First-principles data

compound	symmetry	theory	result
Y8Se3S4	#12	DFT-r2SCAN	elastic constant (C11) 192 GPa; elastic constant (C12) 29.4 GPa; elastic constant (C13) 28.8 GPa; elastic constant (C22) 186 GPa; elastic constant (C23) 29.0 GPa; elastic constant (C33) 191 GPa
Mn2LaPN	#63	DFT-r2SCAN	electrons per atom (filled shells, P 3p) 4.0; band centre from the Fermi level (filled shells, P 3p) -4.10 eV; electrons per atom (filled shells, N 2p) 4.1; band centre from the Fermi level (filled shells, N 2p) -3.78 eV
Bi2Sn3PdSr3	#189	r2SCAN+rVV10	electrons per atom (filled shells, Pd 4d) 9.4; band centre from the Fermi level (filled shells, Pd 4d) -3.17 eV; electrons per atom (filled shells, Sn 5s) 1.6; band centre from the Fermi level (filled shells, Sn 5s) -7.04 eV; electrons per atom (filled shells, Sn 5p) 2.9; band centre from the Fermi level (filled shells, Sn 5p) -2.62 eV
PaHgCuTe3	#11	r2SCAN+rVV10	mean Bader charge (Cu) 0.14 e; mean Bader charge (Hg) -0.02 e; mean Bader charge (Pa) 1.83 e; mean Bader charge (Te) -0.65 e